Relaxed structures from a DFT study of N on O's site in amorphous In-Ga oxide (In:Ga = 1:5)

They can include metastable forms and reference structures, such as a clean host or a free molecule. Learned potentials proposed many of the starting structures, and made any amorphous part.

A periodic cell (Ga60In12NO107, net moment 1 μB), relaxed in r2SCAN:
180
Lattice="13.0556 0 0 0 13.0556 0 0 0 13.0556" pbc="T T T"
O 7.81 1.086 0.014
In 7.938 7.69 0.077
Ga 9.661 10.12 0.097
O 9.175 11.835 0.172
Ga 11.367 6.824 0.257
O 11.423 9.575 0.259
O 11.73 4.949 0.38
O 9.553 6.34 0.445
Ga 0.438 4.406 0.699
In 1.965 7.665 0.702
O 0.17 2.518 0.91
Ga 4.65 9.196 0.866
O 4.582 0.636 1.005
O 5.835 3.394 0.971
O 2.053 5.48 0.984
Ga 4.191 2.432 1.096
Ga 5.554 5.196 1.197
O 9.179 3.714 1.348
O 8.586 9.213 1.332
O 3.846 10.864 1.3
O 7.127 6.085 1.392
O 6.536 12.035 1.383
O 10.027 0.76 1.645
Ga 1.658 10.983 1.797
O 12.775 11.201 1.785
Ga 8.739 5.401 1.881
O 3.654 8.045 1.903
O 11.538 7.552 2.011
Ga 12.278 9.353 1.971
Ga 11.552 12.626 1.972
O 1.149 9.138 2.111
Ga 4.843 12.201 2.121
In 8.447 12.287 2.213
O 3.113 3.152 2.335
O 6.126 8.511 2.62
O 0.486 4.348 2.743
Ga 2.707 4.963 2.693
O 4.549 5.607 2.668
Ga 0.042 2.42 2.807
O 10.329 11.42 2.813
In 9.378 2.328 2.898
O 12.633 0.589 3.04
Ga 7.792 9.158 3.017
Ga 4.789 7.39 3.195
O 2.103 11.936 3.319
O 11.334 2.943 3.534
O 9.41 5.897 3.523
Ga 10.621 7.373 3.589
O 8.2 0.787 3.681
O 1.448 6.757 3.706
O 7.73 10.878 3.658
O 7.818 3.707 3.885
O 9.402 8.735 3.924
O 12.07 9.293 3.9
O 4.863 11.872 3.916
O 1.433 1.916 4.029
Ga 0.226 5.528 4.19
Ga 10.483 10.28 4.247
Ga 0.953 0.087 4.264
O 4.847 2.168 4.309
Ga 3.1 2.68 4.399
In 1.105 8.677 4.417
O 2.809 4.562 4.539
Ga 6.218 3.192 4.826
O 11.729 6.488 4.807
Ga 6.302 11.045 4.805
O 4.157 7.282 4.934
Ga 3.291 11.597 4.941
Ga 8.825 4.832 4.959
O 2.837 9.739 5.054
Ga 11.705 3.176 5.302
O 6.05 9.358 5.342
Ga 8.035 0.607 5.473
O 0.058 4.338 5.648
O 5.569 4.804 5.553
O 12.948 12.178 5.551
Ga 3.836 5.608 5.739
O 2.293 12.956 5.727
Ga 4.372 8.929 5.832
O 10.053 3.75 5.918
N 10.44 11.172 5.918
O 6.983 12.269 6.019
O 7.34 2.245 6.12
O 12.289 1.674 6.153
O 9.698 0.859 6.276
Ga 11.338 12.89 6.273
O 8.114 5.705 6.364
O 0.345 8.188 6.419
O 2.703 2.741 6.506
Ga 11.788 7.327 6.499
O 10.215 8.377 6.571
O 4.383 11.444 6.551
Ga 1.395 3.973 6.904
O 2.325 5.539 7.01
Ga 6.379 5.492 7.141
Ga 1.105 12.345 7.066
Ga 9.539 2.502 7.212
O 5.061 1.23 7.384
Ga 5.727 12.561 7.403
O 4.669 6.364 7.509
Ga 10.332 10.036 7.511
O 4.387 9.014 7.694
Ga 3.334 1.646 7.832
In 9.097 6.981 7.815
O 1.837 10.818 7.814
Ga 6.73 2.138 7.926
O 11.188 6.352 7.939
Ga 12.599 1.794 7.994
O 12.389 12.952 7.993
O 5.941 3.874 8.068
O 12.047 10.214 8.179
O 7.028 6.916 8.304
In 0.746 9.077 8.298
Ga 3.662 10.675 8.255
O 7.26 0.355 8.432
O 1.832 0.624 8.396
O 10.925 2.318 8.441
O 0.584 3.26 8.477
Ga 3.082 6.268 8.541
O 8.393 2.801 8.623
O 9.952 11.735 8.581
Ga 5.614 8.02 8.666
O 2.228 7.795 9.034
O 5.027 11.796 8.959
O 9.628 8.916 9.098
O 9.244 5.597 9.444
Ga 11.715 11.636 9.368
Ga 8.629 12.697 9.446
O 3.878 2.361 9.533
Ga 4.894 3.937 9.556
Ga 11.157 5.761 9.741
O 6.527 9.332 9.711
O 3.431 4.992 9.844
O 0.074 5.714 9.819
O 3.303 10.184 10.115
Ga 1.276 0.398 10.196
In 9.876 2.612 10.218
O 4.631 7.463 10.178
O 12.96 8.662 10.234
Ga 8.295 9.594 10.207
Ga 0.141 3.853 10.316
Ga 5.962 11.048 10.315
O 7.798 11.377 10.438
O 0.159 12.042 10.435
O 11.324 4.082 10.602
Ga 7.878 5.2 10.555
Ga 11.06 8.825 10.556
O 9.486 0.635 10.748
O 6.306 4.145 10.747
Ga 3.064 8.414 10.672
O 0.188 1.828 10.827
O 11.077 10.65 10.909
Ga 0.368 7.044 11.063
O 2.799 0.158 11.19
Ga 3.96 1.562 11.212
O 11.103 7.06 11.19
O 7.279 6.699 11.383
O 5.73 1.256 11.54
O 2.194 6.957 11.572
O 8.744 3.897 11.676
Ga 5.523 7.11 11.717
O 9.074 9.002 11.758
O 0.988 4.231 11.923
O 5.348 11.586 11.94
In 2.933 4.936 11.958
In 3.271 11.232 11.997
In 6.946 2.831 12.329
In 12.607 11.153 12.344
O 10.702 2.226 12.402
O 3.577 2.913 12.422
Ga 12.479 1.614 12.54
O 3.277 9.056 12.504
Ga 9.631 0.541 12.731
O 4.694 5.826 12.728
O 5.971 8.535 12.816
Ga 10.262 3.978 12.885
O 0.054 7.321 12.898
Ga 6.206 13.044 12.888
O 1.507 11.294 13.016
O 11.833 13.002 13.023

A periodic cell (Ga60In12NO107, net moment 1 μB), relaxed in HSE06:
180
Lattice="13.0556 0 0 0 13.0556 0 0 0 13.0556" pbc="T T T"
In 7.902 7.71 0.132
Ga 9.667 10.099 0.122
O 9.205 11.823 0.203
Ga 11.365 6.842 0.272
O 11.432 9.564 0.273
O 11.717 4.96 0.364
O 9.557 6.403 0.488
Ga 0.424 4.42 0.696
In 1.967 7.649 0.717
Ga 4.558 9.227 0.766
O 0.156 2.537 0.905
O 5.811 3.367 0.936
O 4.573 0.625 0.999
O 2.046 5.481 0.991
Ga 4.172 2.414 1.072
Ga 5.542 5.167 1.161
O 7.138 5.995 1.29
O 3.832 10.876 1.288
O 9.216 3.718 1.37
O 8.602 9.213 1.373
O 6.54 12.055 1.383
O 10.016 0.758 1.639
Ga 1.666 10.992 1.772
O 12.779 11.203 1.751
Ga 8.745 5.403 1.87
O 3.716 8.049 1.881
O 11.569 7.554 2.037
Ga 12.316 9.348 1.968
Ga 11.552 12.629 1.966
O 1.179 9.145 2.064
Ga 4.845 12.195 2.112
In 8.454 12.263 2.226
O 3.105 3.124 2.321
O 4.547 5.587 2.631
O 0.47 4.357 2.741
Ga 2.729 4.925 2.67
O 6.327 8.261 2.725
Ga 0.041 2.425 2.802
In 9.385 2.315 2.897
O 10.348 11.45 2.854
O 12.651 0.59 3.011
Ga 7.858 9.124 3.084
Ga 4.838 7.357 3.181
O 2.095 11.923 3.311
O 11.332 2.92 3.54
O 9.387 5.896 3.526
Ga 10.621 7.338 3.583
O 8.225 0.774 3.684
O 1.43 6.791 3.733
O 7.718 10.861 3.654
O 7.817 3.689 3.893
O 12.162 9.354 3.895
O 4.855 11.859 3.903
O 1.425 1.917 4.028
O 9.492 8.751 3.953
Ga 0.956 0.084 4.247
Ga 0.235 5.537 4.191
O 4.831 2.176 4.317
Ga 10.57 10.293 4.261
Ga 3.087 2.675 4.41
O 2.809 4.563 4.518
In 1.104 8.685 4.453
Ga 6.211 3.187 4.825
O 11.729 6.496 4.817
Ga 6.298 11.053 4.801
O 4.159 7.273 4.909
Ga 3.29 11.59 4.935
Ga 8.81 4.822 4.963
O 2.832 9.734 5.069
Ga 11.702 3.184 5.299
O 6.03 9.378 5.343
Ga 8.035 0.608 5.473
O 0.056 4.34 5.641
O 5.565 4.796 5.55
O 12.946 12.212 5.55
Ga 3.834 5.608 5.723
O 2.292 12.948 5.707
Ga 4.37 8.907 5.82
O 10.046 3.74 5.915
N 10.471 11.162 5.944
O 6.969 12.281 6.011
O 7.324 2.234 6.113
O 12.266 1.69 6.168
O 9.693 0.849 6.287
Ga 11.342 12.898 6.288
O 8.113 5.695 6.37
O 0.318 8.193 6.444
O 2.689 2.743 6.505
Ga 11.767 7.323 6.515
O 10.198 8.373 6.617
O 4.373 11.462 6.553
Ga 1.382 3.974 6.905
O 2.327 5.527 7
Ga 6.371 5.5 7.131
Ga 1.11 12.357 7.052
Ga 9.557 2.491 7.216
O 5.058 1.236 7.411
Ga 5.72 12.567 7.402
O 4.662 6.357 7.484
Ga 10.331 10.032 7.54
O 4.392 9.013 7.682
Ga 3.332 1.663 7.835
In 9.081 6.971 7.825
O 1.83 10.825 7.802
Ga 6.738 2.139 7.918
O 11.163 6.337 7.944
Ga 12.592 1.799 7.996
O 12.395 12.957 7.995
O 5.963 3.884 8.074
O 12.042 10.202 8.216
Ga 3.661 10.674 8.233
O 7.015 6.947 8.266
In 0.754 9.085 8.297
O 7.259 0.353 8.43
O 1.829 0.636 8.387
O 10.922 2.305 8.458
O 0.573 3.263 8.477
Ga 3.091 6.267 8.519
O 8.403 2.786 8.615
O 9.957 11.736 8.602
Ga 5.627 8.055 8.675
O 5.033 11.776 8.949
O 2.233 7.788 9.013
O 9.634 8.928 9.132
Ga 11.716 11.636 9.381
Ga 8.627 12.702 9.448
O 3.877 2.392 9.527
O 9.224 5.62 9.472
Ga 4.914 3.952 9.555
O 6.542 9.35 9.718
O 3.463 5.019 9.841
O 0.052 5.712 9.832
Ga 11.14 5.77 9.753
O 3.268 10.182 10.09
Ga 1.256 0.414 10.181
In 9.865 2.611 10.22
O 4.641 7.497 10.183
O 12.985 8.648 10.223
Ga 8.305 9.603 10.242
Ga 0.119 3.857 10.32
Ga 5.973 11.061 10.313
O 7.8 11.388 10.446
O 0.141 12.067 10.449
Ga 11.098 8.831 10.526
O 11.305 4.08 10.593
Ga 7.886 5.215 10.608
Ga 3.048 8.408 10.647
O 9.473 0.645 10.751
O 0.187 1.842 10.834
O 6.322 4.144 10.752
O 11.099 10.636 10.927
Ga 0.362 7.037 11.072
O 2.789 0.179 11.153
Ga 3.946 1.581 11.196
O 11.107 7.083 11.185
O 7.274 6.715 11.412
O 5.705 1.259 11.543
O 2.192 6.957 11.57
O 8.745 3.892 11.697
Ga 5.518 7.107 11.72
O 9.024 9.012 11.804
O 0.98 4.244 11.92
In 2.919 4.938 11.937
In 3.234 11.26 11.928
O 5.318 11.585 11.928
In 6.938 2.817 12.315
O 10.702 2.215 12.398
O 3.547 2.914 12.411
In 12.601 11.164 12.366
Ga 12.477 1.615 12.542
O 3.212 9.08 12.473
Ga 9.616 0.532 12.735
O 4.677 5.812 12.702
O 5.935 8.531 12.838
Ga 10.271 3.951 12.895
O 0.058 7.3 12.905
Ga 6.182 13.045 12.886
O 7.796 1.076 13.036
O 1.51 11.332 12.995
O 11.837 13.009 13.028

A periodic cell (Ga60In12NO107, charge -1), relaxed in r2SCAN:
180
Lattice="13.0556 0 0 0 13.0556 0 0 0 13.0556" pbc="T T T"
In 7.942 7.687 0.08
Ga 9.658 10.134 0.098
O 9.164 11.851 0.139
Ga 11.361 6.834 0.257
O 11.426 9.614 0.257
O 11.727 4.959 0.381
O 9.552 6.335 0.462
Ga 0.43 4.411 0.703
In 1.952 7.688 0.69
O 0.17 2.525 0.922
Ga 4.652 9.2 0.853
O 4.576 0.651 0.998
O 5.83 3.407 0.954
O 2.037 5.497 0.981
Ga 4.19 2.449 1.081
Ga 5.538 5.205 1.191
O 8.57 9.229 1.325
O 3.863 10.878 1.28
O 9.203 3.673 1.401
O 7.127 6.062 1.371
O 6.545 12.073 1.371
O 10.028 0.776 1.633
Ga 1.659 10.998 1.788
O 12.798 11.235 1.78
Ga 8.727 5.363 1.888
O 3.64 8.073 1.901
O 11.526 7.589 2.005
Ga 12.257 9.401 1.978
Ga 11.554 12.639 1.964
O 1.139 9.155 2.103
Ga 4.852 12.217 2.109
In 8.461 12.272 2.192
O 3.139 3.174 2.337
O 6.134 8.489 2.587
Ga 2.69 4.978 2.699
O 4.53 5.631 2.652
O 10.345 11.352 2.716
Ga 0.036 2.431 2.83
O 0.485 4.361 2.752
In 9.38 2.265 3.01
Ga 7.785 9.164 3.021
O 12.623 0.593 3.065
Ga 4.778 7.406 3.192
O 2.114 11.947 3.31
O 9.383 5.914 3.517
O 11.343 2.947 3.563
Ga 10.591 7.383 3.569
O 1.436 6.765 3.697
O 7.69 10.885 3.655
O 8.45 0.566 3.854
O 7.847 3.669 3.88
O 9.403 8.76 3.912
O 12.082 9.345 3.906
O 4.867 11.886 3.9
O 1.47 1.92 4
Ga 0.208 5.547 4.2
Ga 0.978 0.106 4.267
O 4.893 2.189 4.346
Ga 10.49 10.322 4.26
Ga 3.142 2.688 4.396
In 1.103 8.698 4.394
O 2.811 4.564 4.54
O 11.716 6.533 4.798
Ga 6.257 11.029 4.83
Ga 6.299 3.137 4.939
O 4.119 7.274 4.92
Ga 3.306 11.612 4.934
Ga 8.815 4.842 4.961
O 2.836 9.755 5.048
Ga 11.685 3.194 5.342
O 6.013 9.31 5.273
Ga 8.712 12.726 5.467
O 5.584 4.812 5.559
O 13.007 12.19 5.576
O 0.049 4.37 5.659
Ga 3.852 5.594 5.738
O 2.341 12.989 5.714
Ga 4.349 8.909 5.825
N 10.154 11.389 5.778
O 10.049 3.802 5.92
O 12.383 1.707 6.129
O 7.067 12.135 6.073
O 7.47 2.493 6.273
O 8.117 5.781 6.338
Ga 11.413 12.899 6.27
O 9.8 0.89 6.351
O 0.357 8.214 6.396
O 2.718 2.746 6.506
Ga 11.77 7.413 6.474
O 10.22 8.493 6.537
O 4.443 11.466 6.515
Ga 1.394 3.962 6.897
O 2.341 5.524 7.011
Ga 9.312 2.534 7.127
Ga 6.391 5.513 7.136
Ga 1.16 12.403 7.074
O 5.102 1.255 7.358
Ga 10.31 10.214 7.35
Ga 5.808 12.593 7.386
O 4.667 6.411 7.509
O 4.395 9.047 7.68
Ga 3.376 1.657 7.824
In 9.094 7.064 7.807
O 1.867 10.843 7.792
O 11.178 6.454 7.93
Ga 12.486 1.867 7.978
Ga 6.721 2.184 7.952
O 12.415 13.017 8.017
O 5.907 3.935 8.097
O 12.031 10.286 8.078
Ga 3.69 10.713 8.232
O 10.831 2.446 8.344
O 7.03 6.947 8.298
In 0.735 9.126 8.263
O 1.93 0.59 8.409
O 7.271 0.38 8.452
O 0.578 3.253 8.477
Ga 3.072 6.292 8.531
O 9.96 11.77 8.565
O 8.342 2.84 8.735
Ga 5.603 8.031 8.655
O 5.046 11.834 8.932
O 2.227 7.833 9.009
O 9.612 8.931 9.089
Ga 11.724 11.646 9.344
O 9.245 5.64 9.426
Ga 8.641 12.723 9.45
O 3.897 2.382 9.529
Ga 4.883 3.98 9.582
Ga 11.151 5.778 9.711
O 6.513 9.347 9.709
O 3.403 5.018 9.848
O 0.074 5.734 9.796
O 3.334 10.209 10.103
Ga 1.282 0.412 10.176
In 9.884 2.633 10.186
O 4.626 7.473 10.172
O 12.934 8.686 10.175
Ga 8.287 9.597 10.201
Ga 0.141 3.874 10.302
Ga 5.966 11.072 10.293
O 7.806 11.388 10.422
O 0.178 12.04 10.414
Ga 7.893 5.207 10.542
Ga 11.028 8.837 10.499
O 11.332 4.098 10.57
O 9.536 0.642 10.738
Ga 3.064 8.437 10.654
O 0.196 1.835 10.823
O 6.296 4.191 10.774
O 11.087 10.66 10.878
Ga 0.336 7.079 11.038
O 2.791 0.182 11.207
Ga 3.951 1.585 11.209
O 11.115 7.079 11.171
O 7.289 6.711 11.375
O 5.72 1.287 11.542
O 2.168 6.991 11.553
O 8.755 3.925 11.693
Ga 5.531 7.117 11.703
O 9.072 9.015 11.758
O 0.974 4.243 11.92
O 5.359 11.611 11.923
In 2.911 4.969 11.958
In 3.282 11.251 11.988
In 6.955 2.856 12.317
In 12.608 11.166 12.32
O 10.717 2.243 12.392
O 3.561 2.939 12.415
Ga 12.49 1.63 12.536
O 3.282 9.068 12.49
Ga 9.642 0.561 12.72
O 4.676 5.853 12.725
O 5.975 8.54 12.806
Ga 6.213 0.011 12.869
Ga 10.25 3.966 12.926
O 0.04 7.348 12.883
O 7.817 1.104 13.036
O 1.512 11.283 12.999
O 11.844 13.014 13.016

A periodic cell (Ga60In12NO107, charge -1), relaxed in HSE06:
180
Lattice="13.0556 0 0 0 13.0556 0 0 0 13.0556" pbc="T T T"
Ga 9.662 10.115 0.129
In 7.897 7.712 0.159
O 9.188 11.841 0.162
Ga 11.363 6.855 0.284
O 11.433 9.607 0.275
O 11.71 4.97 0.369
O 9.56 6.419 0.523
Ga 0.413 4.425 0.704
In 1.955 7.669 0.719
Ga 4.538 9.245 0.736
O 0.151 2.542 0.919
O 5.797 3.37 0.918
O 4.558 0.64 0.981
O 2.031 5.501 0.991
Ga 4.162 2.429 1.052
Ga 5.521 5.168 1.151
O 7.149 5.925 1.211
O 3.837 10.9 1.27
O 9.247 3.678 1.428
O 8.578 9.246 1.374
O 6.542 12.096 1.37
O 10.014 0.774 1.627
O 12.809 11.239 1.742
Ga 1.675 11.012 1.759
Ga 8.737 5.366 1.876
O 3.728 8.088 1.894
O 11.572 7.593 2.041
Ga 12.299 9.403 1.979
Ga 11.556 12.644 1.952
O 1.175 9.165 2.062
Ga 4.847 12.22 2.097
In 8.466 12.241 2.197
O 3.128 3.143 2.324
O 4.529 5.608 2.612
O 0.469 4.37 2.75
Ga 2.716 4.939 2.676
O 6.428 8.113 2.719
O 10.368 11.373 2.737
Ga 0.033 2.435 2.827
O 12.639 0.593 3.037
In 9.383 2.249 3.012
Ga 7.86 9.119 3.105
Ga 4.858 7.365 3.182
O 2.107 11.939 3.302
O 9.362 5.915 3.52
O 11.34 2.923 3.571
Ga 10.597 7.349 3.567
O 7.681 10.862 3.649
O 1.416 6.802 3.721
O 8.469 0.544 3.848
O 7.851 3.65 3.89
O 9.505 8.778 3.947
O 12.176 9.42 3.905
O 4.858 11.891 3.885
O 1.462 1.921 4
Ga 0.98 0.102 4.25
Ga 0.22 5.558 4.201
Ga 10.571 10.347 4.269
O 4.88 2.198 4.364
Ga 3.13 2.682 4.409
In 1.101 8.709 4.428
O 2.814 4.563 4.518
O 11.717 6.54 4.813
Ga 6.251 11.05 4.818
Ga 6.296 3.135 4.941
O 4.126 7.262 4.894
Ga 3.305 11.608 4.926
Ga 8.801 4.837 4.967
O 2.825 9.755 5.064
O 5.969 9.335 5.217
Ga 11.68 3.202 5.34
Ga 8.723 12.715 5.465
O 5.582 4.808 5.559
O 13.006 12.221 5.578
O 0.049 4.37 5.651
Ga 3.853 5.593 5.721
O 2.339 12.981 5.696
Ga 4.34 8.889 5.805
N 10.178 11.395 5.786
O 10.041 3.795 5.916
O 12.366 1.722 6.139
O 7.069 12.137 6.066
O 7.464 2.491 6.274
Ga 11.415 12.913 6.283
O 9.794 0.884 6.356
O 8.12 5.774 6.35
O 0.33 8.218 6.422
O 2.705 2.745 6.504
Ga 11.75 7.408 6.495
O 4.441 11.485 6.51
O 10.208 8.497 6.589
Ga 1.382 3.96 6.897
O 2.347 5.508 7
Ga 9.311 2.528 7.126
Ga 6.388 5.521 7.131
Ga 1.165 12.415 7.063
O 5.102 1.254 7.381
Ga 10.322 10.227 7.354
Ga 5.81 12.594 7.385
O 4.664 6.409 7.494
O 4.411 9.049 7.659
Ga 3.376 1.672 7.825
In 9.082 7.065 7.831
O 1.864 10.851 7.783
Ga 6.724 2.183 7.95
O 11.151 6.439 7.938
Ga 12.471 1.876 7.979
O 12.413 13.027 8.022
O 5.926 3.945 8.103
O 12.032 10.283 8.102
Ga 3.693 10.71 8.205
O 7.02 6.978 8.266
In 0.743 9.134 8.261
O 1.925 0.604 8.397
O 10.819 2.439 8.353
O 7.269 0.372 8.452
O 0.564 3.258 8.477
Ga 3.078 6.288 8.509
O 9.961 11.76 8.582
O 8.344 2.82 8.732
Ga 5.608 8.055 8.665
O 5.053 11.809 8.921
O 2.234 7.827 8.984
O 9.611 8.92 9.135
Ga 11.724 11.645 9.355
O 3.9 2.414 9.518
O 9.226 5.661 9.462
Ga 8.637 12.72 9.453
Ga 4.904 4.001 9.583
Ga 11.135 5.784 9.725
O 6.522 9.357 9.721
O 3.43 5.042 9.845
O 0.053 5.732 9.812
O 3.3 10.202 10.077
Ga 1.256 0.431 10.155
In 9.869 2.633 10.184
O 4.632 7.505 10.185
O 12.953 8.672 10.16
Ga 8.291 9.591 10.243
Ga 0.119 3.878 10.308
Ga 5.975 11.078 10.291
O 7.806 11.389 10.43
O 0.16 12.064 10.425
Ga 11.058 8.838 10.473
O 11.313 4.094 10.561
Ga 7.902 5.237 10.61
Ga 3.04 8.427 10.629
O 9.524 0.649 10.737
O 0.192 1.85 10.83
O 6.311 4.2 10.783
O 11.111 10.643 10.892
Ga 0.322 7.073 11.053
O 2.778 0.209 11.162
Ga 3.937 1.609 11.188
O 11.129 7.097 11.173
O 7.284 6.748 11.407
O 5.694 1.293 11.54
O 2.159 6.99 11.55
O 8.755 3.925 11.72
Ga 5.526 7.117 11.714
O 9.02 9.022 11.815
O 0.962 4.256 11.922
In 2.892 4.975 11.936
In 3.235 11.289 11.904
O 5.322 11.611 11.908
In 6.946 2.847 12.305
In 12.601 11.176 12.341
O 10.714 2.23 12.385
O 3.524 2.941 12.4
Ga 12.486 1.63 12.538
O 3.197 9.093 12.462
Ga 9.624 0.553 12.722
O 4.654 5.841 12.7
O 5.93 8.541 12.843
Ga 6.186 0.015 12.864
Ga 10.26 3.935 12.939
O 0.047 7.332 12.897
O 7.8 1.096 12.998
O 1.514 11.332 12.974
O 11.847 13.021 13.019
